{"formula": "Fe4Pt2Pd2Ni", "case": "(100) film, about 11 Å thick (on the ordered crystal's own axes), with Ag for the outermost Pd", "xc": "rMS-RPBEl", "remark": "doubtful", "D(E) averaged from about 0.2 eV below to about 0.2 eV above EF [states/eV per atom]": 0.690, "DOS spin polarization near EF [%]": -47.10}
{"formula": "ScTiCo2", "case": "(110)-oriented slab, about 8 Å thick, with Mg for the outermost Sc", "xc": "PBEsol", "D(E) averaged from about 0.2 eV below to about 0.2 eV above EF [states/eV per atom]": 0.918}
{"formula": "MoReS3Se", "sg": "Cm", "xc": "r²SCAN+SOC", "D(E) averaged from about 0.2 eV below to about 0.2 eV above EF [states/eV per atom]": 0.470}
{"formula": "Mo2CoNi2Si4", "sg": "P-3m1", "case": "(11-20) facet, 5.6 Å film", "xc": "PBEsol", "D(E) averaged from about 0.2 eV below to about 0.2 eV above EF [states/eV per atom]": 0.865}
{"formula": "Sc2TaNbGe2", "sg": "P-4m2", "xc": "v2-sregTM", "D(E) averaged from about 0.2 eV below to about 0.2 eV above EF [states/eV per atom]": 0.955}
{"formula": "RhAgTe4", "sg": "P2/m", "case": "(100) facet, 20.5 Å film", "xc": "r²SCAN", "D(E) averaged from about 0.2 eV below to about 0.2 eV above EF [states/eV per atom]": 0.297}
{"formula": "HfNbAu", "sg": "P4/nmm", "xc": "PBEsol", "D(E) averaged from about 0.2 eV below to about 0.2 eV above EF [states/eV per atom]": 0.776, "VRH shear modulus G [GPa]": 60.95, "Hill Young's modulus EH [GPa]": 163.0, "C11 [GPa]": 230.2, "C12 [GPa]": 127.7, "C13 [GPa]": 133.7}
{"formula": "LaAuSi", "sg": "P-6m2", "xc": "PBEsol", "D(E) averaged from about 0.2 eV below to about 0.2 eV above EF [states/eV per atom]": 0.688, "mean Fermi speed [10⁵ m/s]": 2.935, "VRH shear modulus G [GPa]": 42.18, "Hill Young's modulus EH [GPa]": 110.4, "C11 [GPa]": 181.3, "C12 [GPa]": 88.04}
{"formula": "Pt2Cu5Ge", "sg": "Pbam", "case": "(100) facet, 13.1 Å film", "xc": "r²SCAN+rVV10+SOC", "D(E) averaged from about 0.2 eV below to about 0.2 eV above EF [states/eV per atom]": 0.333}
{"formula": "HfTa5Mo4", "sg": "P4/mmm", "case": "(110) facet, 6.8 Å film", "xc": "r²SCAN", "D(E) averaged from about 0.2 eV below to about 0.2 eV above EF [states/eV per atom]": 0.977}
{"formula": "Co2Pt3Ni", "sg": "P-3m1", "case": "(0001) facet, 19.3 Å film", "xc": "PBEsol", "D(E) averaged from about 0.2 eV below to about 0.2 eV above EF [states/eV per atom]": 1.147, "DOS spin polarization near EF [%]": -58.74, "largest single-site spin moment (m_max) [Bohr magnetons]": 1.980}
{"formula": "Ba3Ag4Sn2", "sg": "C2/m", "case": "(010) facet, 9.6 Å film", "xc": "LDA", "D(E) averaged from about 0.2 eV below to about 0.2 eV above EF [states/eV per atom]": 0.714}